Q: What does DFT-r2SCAN give for K7SrLu2B15O30 (R32)?
A: The ratio of bulk to shear moduli (K/G) is 2.74, the longitudinal sound velocity is 5.12 km/s, the transverse wave speed cT is 2.54 km/s, the average sound velocity is 2.85 km/s, the Debye temperature TD is 355 K and the minimum lattice contribution to the thermal conductivity is 0.99 W m-1 K-1.

Task: estimate the r²SCAN+rVV10 result for PtP2S6 (C2).
Answer: bulk elastic modulus 33 GPa

Task: estimate the r²SCAN+U result for GdCu3Mn4O12 (Im-3).
Answer: plasma frequency 2.04 eV, square root of the mean-square Fermi velocity 3.39 ×10⁵ m/s, ρλ 42.3 ×10⁻¹⁶ Ω m² and degree of spin polarization of the current 100 %

Task: estimate the DFT-r2SCAN result for V₃WMo₄ (P4/mmm).
Answer: intensity reflection coefficient at 450 nm 56 %, intensity reflection coefficient at 550 nm 58 %, intensity reflection coefficient at 633 nm 59 % and intensity reflection coefficient at 650 nm 60 %

Task: estimate the r²SCAN+rVV10 result for LaPtSb (P63/mmc).
Answer: intensity reflection coefficient at 450 nm 43 %, intensity reflection coefficient at 550 nm 41 %, intensity reflection coefficient at 633 nm 49 % and intensity reflection coefficient at 650 nm 50 %

Task: estimate the DFT-r2SCAN result for Ta3NbC2As2 (P3m1).
Answer: energy width ΔE of the hyperbolic window 0.00 eV and ⟨ε2^inter⟩ (800–2500 nm) 28

Q: What does r²SCAN+rVV10 give for NbTeBr₃ (P2/c)?
A: The bulk elastic modulus is 18 GPa.

Task: estimate the DFT-r2SCAN result for Li₃PtIn₃O₈ (R-3m).
Answer: average QTAIM charge of Li 0.91 e, average QTAIM charge of Pt 1.51 e, average QTAIM charge of In 1.89 e and average QTAIM charge of O -1.24 e